First-principles data

* cesium potassium bismuth fluoride CsK2BiF6 (space group R3): SevenNet-l3i5 (machine-learned potential) VRH shear modulus G 10.63 GPa, polycrystalline Young's modulus (Hill) 27.71 GPa, elastic tensor component C11 45.06 GPa, elastic tensor component C12 21.80 GPa, elastic tensor component C13 16.34 GPa, elastic tensor component C33 24.85 GPa
* Sr2Fe2MnCoSi4 (space group C222): SevenNet-0 (machine-learned potential) VRH shear modulus G 32.61 GPa, polycrystalline Young's modulus (Hill) 82.45 GPa, maximum zone-centre phonon frequency ω_max of the modelled cell 384.5 1/cm, alloy formation enthalpy from the I-4m2 parent compounds SrFeCoSi2 and SrFeMnSi2 1.849 meV atom⁻¹, Poisson's ratio (Voigt–Reuss–Hill average) 0.264, longitudinal sound velocity v_l (polycrystalline) 4.532 km s⁻¹
* intermetallic YCuGa5 (space group P4/mmm): MACE-MPA-0 (machine-learned potential) VRH shear modulus G 37.27 GPa, polycrystalline Young's modulus (Hill) 94.94 GPa, elastic tensor component C11 115.1 GPa, elastic tensor component C12 35.52 GPa, elastic tensor component C13 48.65 GPa, elastic tensor component C33 138.7 GPa
* cadmium indium lead oxide CdIn2PbO6 (space group R3): SevenNet-l3i5 (machine-learned potential) VRH shear modulus G 44.85 GPa, polycrystalline Young's modulus (Hill) 120.6 GPa, elastic tensor component C11 215.7 GPa, elastic tensor component C12 120.8 GPa, elastic tensor component C13 87.40 GPa, elastic tensor component C33 161.2 GPa
* CsAgLi2Sn2S4 (space group Cm): PBEsol VRH shear modulus G 3.97 GPa, polycrystalline Young's modulus (Hill) 10.49 GPa, Poisson's ratio (Voigt–Reuss–Hill average) 0.322, longitudinal sound velocity v_l (polycrystalline) 2.048 km s⁻¹, polycrystalline transverse sound velocity 1.050 km s⁻¹
* magnesium oxide MgO (space group P6_3/m): r²SCAN VRH shear modulus G 37.37 GPa, polycrystalline Young's modulus (Hill) 99.95 GPa, elastic tensor component C11 137.1 GPa, elastic tensor component C12 65.06 GPa, elastic tensor component C13 89.63 GPa; vs measured: MgO (Fm-3m): shear modulus 130.8 GPa; MgO (rock-salt, Fm-3m): Young's modulus 300 GPa
* AgAlGeSe4 (space group I-4): PET-OMat-S (machine-learned potential) VRH shear modulus G 15.61 GPa, polycrystalline Young's modulus (Hill) 39.74 GPa, elastic tensor component C11 42.49 GPa, elastic tensor component C12 17.80 GPa, elastic tensor component C13 25.19 GPa, elastic tensor component C33 42.71 GPa
* MgPbP2O8 (space group C2/m): PET-OMAD-S (machine-learned potential) VRH shear modulus G 49.33 GPa, polycrystalline Young's modulus (Hill) 120.5 GPa, Poisson's ratio (Voigt–Reuss–Hill average) 0.221, longitudinal sound velocity v_l (polycrystalline) 5.344 km s⁻¹, polycrystalline transverse sound velocity 3.199 km s⁻¹, θ_D from elastic constants 459.1 K
* Ba4SrN2S2 (space group C2/m): HSE06 VRH shear modulus G 16.15 GPa, polycrystalline Young's modulus (Hill) 42.38 GPa, maximum zone-centre phonon frequency ω_max of the modelled cell 355.5 1/cm, alloy formation enthalpy from the C2/m parent compounds Sr5N2S2 and Ba5N2S2 10.3 meV atom⁻¹, Poisson's ratio (Voigt–Reuss–Hill average) 0.312, longitudinal sound velocity v_l (polycrystalline) 3.571 km s⁻¹
* gold indium gallium oxide Au4In3GaO8 (space group P-3m1): PET-MAD-S 1.6 (machine-learned potential) VRH shear modulus G 34.04 GPa, polycrystalline Young's modulus (Hill) 94.70 GPa, elastic tensor component C11 182.1 GPa, elastic tensor component C12 95.24 GPa, elastic tensor component C13 116.0 GPa, elastic tensor component C33 357.6 GPa
* Cs2Rb2OAt2 (space group I4/mmm): PET-MAD-S 1.6+D3(BJ) (machine-learned potential) VRH shear modulus G 5.94 GPa, polycrystalline Young's modulus (Hill) 14.90 GPa, elastic tensor component C11 16.63 GPa, elastic tensor component C12 6.85 GPa, elastic tensor component C13 5.40 GPa, elastic tensor component C33 22.89 GPa
* KAsF4 (space group C2): PBEsol VRH shear modulus G 7.43 GPa, polycrystalline Young's modulus (Hill) 19.29 GPa, Poisson's ratio (Voigt–Reuss–Hill average) 0.299, longitudinal sound velocity v_l (polycrystalline) 2.921 km s⁻¹, polycrystalline transverse sound velocity 1.564 km s⁻¹
* Sr4AsBiO (space group I4mm): MACE-MPA-0+D3(BJ) (machine-learned potential) VRH shear modulus G 26.03 GPa, polycrystalline Young's modulus (Hill) 65.12 GPa, elastic tensor component C11 80.93 GPa, elastic tensor component C12 31.11 GPa, elastic tensor component C13 21.94 GPa, elastic tensor component C33 80.82 GPa
* In4Ge2TeS (space group I-4): PBEsol VRH shear modulus G 19.71 GPa, polycrystalline Young's modulus (Hill) 51.65 GPa, maximum zone-centre phonon frequency ω_max of the modelled cell 238.8 1/cm, alloy formation enthalpy from the I-42d parent compounds In2GeTe and In2GeS 14.66 meV atom⁻¹, Poisson's ratio (Voigt–Reuss–Hill average) 0.310, longitudinal sound velocity v_l (polycrystalline) 3.669 km s⁻¹
* scandium hafnium nitride ScHfN2 (space group P6_3/mmc): PET-OMat-S (machine-learned potential) VRH shear modulus G 144.8 GPa, polycrystalline Young's modulus (Hill) 353.9 GPa, energy relative to the P4/mmm phase 61.49 meV atom⁻¹, Poisson's ratio (Voigt–Reuss–Hill average) 0.222, longitudinal sound velocity v_l (polycrystalline) 6.725 km s⁻¹, polycrystalline transverse sound velocity 4.022 km s⁻¹
* Cu2ZnSnS2TeSe (space group Cm): MACE-MPA-0 (machine-learned potential) VRH shear modulus G 19.42 GPa, polycrystalline Young's modulus (Hill) 52.01 GPa, maximum zone-centre phonon frequency ω_max of the modelled cell 279.9 1/cm, alloy formation enthalpy from the Fmm2 parent compounds Cu2ZnSnS2Se2 and Cu2ZnSnS2Te2 4.605 meV atom⁻¹, Poisson's ratio (Voigt–Reuss–Hill average) 0.339, longitudinal sound velocity v_l (polycrystalline) 3.928 km s⁻¹